DFT results

monoclinic FeTiO3 (Cc) was studied in r2SCAN+U, where its rms displacement u_rms of Fe along [100] at T = 298 K equals 0.070 Å, its Fe rms displacement from equilibrium along b, ⟨u_b²⟩^(1/2), at 298 K equals 0.074 Å, its rms thermal displacement of Fe atoms parallel to c at 298 K equals 0.075 Å, its rms displacement u_rms of Ti along [100] at T = 298 K equals 0.062 Å, its Ti rms displacement from equilibrium along b, ⟨u_b²⟩^(1/2), at 298 K equals 0.065 Å and its rms thermal displacement of Ti atoms parallel to c at 298 K equals 0.061 Å.
Within r2SCAN+U, tetragonal TmCrO4 (I4_122) (remark: without LO-TO splitting) is found to have a highest-frequency Γ mode without LO–TO splitting of 907 cm-1.
Within r2SCAN+U and HSE06, gaudefroyite (Ca4Mn3O3(BO3)3(CO3)) is found to have an ε(0) of 10.
Electrons in AuInSnS3 (Cmcm) was studied in r2SCAN+SOC (remark: The undoped crystal's own electrons and holes change the coefficient by 10 μV/K or more up to 10¹⁸ per cm³ at 900 K, and the second set's often at heavier doping and lower temperature too. Those values hang on the gap, and on giving electrons and holes the same relaxation time. r2SCAN usually makes a gap too narrow. HSE06 gives these bands a gap of 1.26 eV), where its Seebeck coefficient at 300 K and a carrier concentration of 1e+18 cm⁻³ equals -534 μV/K, its Seebeck coefficient at 300 K and a carrier concentration of 1e+19 cm⁻³ equals -338 μV/K, its Seebeck coefficient at 300 K and a carrier concentration of 1e+20 cm⁻³ equals -156 μV/K and its Seebeck coefficient at 300 K and a carrier concentration of 1e+21 cm⁻³ equals -40 μV/K.